Calculated properties

DFT-PBEsol gives SnNiIrZr (No. 160) (under uniaxial strain of +2.4% in the [11-20] direction, other dimensions fixed) (remark: doubtful: the cells may differ in a second way, such as a distortion that only some of them made, so their differences needn't come from the stated change) a shortest bond length from Zr to its first coordination sphere of 2.738 Å. DFT (r2SCAN) predicts that Ti2ZrPb3O9 (No. 6) has a shortest bond length from Zr to its first coordination sphere of 1.966 Å and a distance from Zr to its farthest first-shell neighbor of 2.412 Å. r²SCAN+D3(BJ) gives zirconium(IV) telluride (No. 186) (+2.4% axial strain in the [11-20] direction) (remark: doubtful: the cell may not be fully relaxed) a shortest bond length from Zr to its first coordination sphere of 2.893 Å and a distance from Zr to its farthest first-shell neighbor of 2.920 Å. DFT (r2SCAN) gives Zr2S3 (No. 12) a shortest bond length from Zr to its first coordination sphere of 2.531 Å and a distance from Zr to its farthest first-shell neighbor of 2.634 Å.